Calculations on SnS2 (space group No. 187) with LDA yield an average volume per atom of 21.8 Å^3/atom.